wolframite indium tantalate (space group P2/c) (gap: HSE06) was studied in the Bethe-Salpeter equation (on r2SCAN's bands, from HSE06's gap), where its photon energy of the first bright exciton (counted from HSE06's gap) equals 4.87 eV.
Within the Bethe-Salpeter equation (on r2SCAN's bands, from HSE06's gap), the lithium magnesium zirconium oxide Li₂MgZrO₄ (space group I-4m2) (gap: HSE06) is found to have a photon energy of the first bright exciton (counted from HSE06's gap) of 4.76 eV.